Compound	Functional	Remark	Result
surface reaction C₂H₆_ads → C₂H₅_ads + H_ads on single-crystal Mo(110)	harmonic transition-state theory on r2SCAN+rVV10//rev-vdW-DF2	the same calculation in rev-vdW-DF2 missed its lab check on barriers	log10 of the rate constant of the forward reaction in s⁻¹ at 200 °C 6.5; log10 of the rate constant of the forward reaction in s⁻¹ at 300 °C 7.4; log10 of the rate constant of the forward reaction in s⁻¹ at 400 °C 8.0; log10 of the backward rate constant in site⁻¹ s⁻¹ at 300 °C and unit coverages 0.5; log10 of the reaction probability per gas-surface collision at 300 °C -4.0
surface reaction CFO_ads → CF_ads + O_ads on single-crystal Rh(111)	harmonic transition-state theory on r2SCAN+rVV10//rev-vdW-DF2	the same calculation in rev-vdW-DF2 missed its lab check on barriers; the slab's lower magnetic state isn't used	log10 of the rate constant of the forward reaction in s⁻¹ at 200 °C -3.6; log10 of the rate constant of the forward reaction in s⁻¹ at 300 °C -0.8; log10 of the rate constant of the forward reaction in s⁻¹ at 400 °C 1.2; log10 of the backward rate constant in site⁻¹ s⁻¹ at 300 °C and unit coverages -3.2
elementary step CCHC* + * → CHC* + C* on Ru(101̄5)	harmonic transition-state theory on RPBE//rev-vdW-DF2	-	log10 of the rate constant of the forward reaction in s⁻¹ at 200 °C 4.7; log10 of the rate constant of the forward reaction in s⁻¹ at 300 °C 6.2; log10 of the rate constant of the forward reaction in s⁻¹ at 400 °C 7.3; log10 of the backward rate constant in site⁻¹ s⁻¹ at 300 °C and unit coverages -0.8